* FeRhAg (P4/nmm): MACE-MPA-0 (machine-learned potential) (remark: not the ground state) lowest zone-center optical phonon frequency (negative if imaginary) 64.73 cm^-1